First-principles data

Within optB88-vdW, Ca2PdPtO6 in P312 (remark: doubtful: it includes the strain energy of another functional's geometry) is found to have an E_mix (ref. CaPdO3 and CaPtO3, both P6322) of -2.607 meV atom⁻¹.